- monoclinic zirconia (#14), titanium-fluorine pair (Ti_Zr–Fᵢ), charge -2, spin 1/2, about C1 symmetry, nucleus: Zr with 7 O at 2.03 to 2.33 Å, 3.74 Å from the atom with the most spin: hybrid DFT (HSE06) (remark: not checked against measurements) quadrupole interaction constant eQV_zz/h for zirconium-91 -35.1 MHz, η_EFG 0.08
- hydroxylated β-Ga₂O₃(010) with 5.8 terminal and 5.8 bridging OH/nm², reaction O-H* + GaMe2Cl → O-GaMeCl* + CH4 (first ligand exchange), A = 1.37 nm² per surface cell: r2SCAN+rVV10 (remark: this method missed its lab check on barriers; a lower path may exist) forward reaction barrier from the adsorbed state 1.28 eV, E_TS relative to separated reactants -0.36 eV, reverse activation energy from the adsorbed products 1.34 eV